DFT results

Crystal & System & Method & Remark & Lower limit of log10 of the uptake rate on Ru(0001) over that on bare HfO2 (150 °C) & Upper limit of log10 of the uptake rate on Ru(0001) over that on bare HfO2 (150 °C) \\
\hline
bare Ru(0001) compared with bare amorphous HfO2 & initial uptake of bis(ethylcyclopentadienyl)ruthenium with no inhibitor, precursor gas at 10 Pa & transition-state theory on rev-vdW-DF2//r2SCAN+rVV10 (no better than guessing on published processes) & this method missed its lab check on sticking probabilities; first steps on ideal surfaces, not a film's selectivity; one patch of a glass that a learned potential made; the limits are for a further step that takes 1 s or no time; this approach missed its lab check on selectivity; uptake on Ru(0001) may be too high; uptake on bare HfO2 may be too low & 0.0 & 19.6 \\